Calculated properties

## isolated Ru adatom on Cu(111) under 1.5% biaxial compressive strain
GGA-PBEsol results
remark: the same calculation in r2SCAN+rVV10 missed its lab check on metal adatoms
E_ads (vs. isolated atom, negative = bound): -3.854 eV

## lone Ru atom adsorbed on Ta(110) with both in-plane lattice constants expanded by 1.5%
r2SCAN+rVV10 results
remark: this method missed its lab check on metal adatoms
E_ads (vs. isolated atom, negative = bound): -6.914 eV